Computed values

Task: estimate the rev-vdW-DF2 result for the surface reaction HF_ads + O_ads → OH_ads + F_ads on Rh(100) (remark: the saddle is mainly another motion than the bond's breaking).
Answer: d(F–H) at the transition state for the bond being cleaved 0.97 Å, length of the forming H-O bond in the transition state 1.59 Å, ν‡ (magnitude of the imaginary frequency, fixed slab) 102 cm-1, net Bader charge of the adsorbate at the transition state -0.88 e and zero-point energy contribution to the forward activation barrier 0.06 eV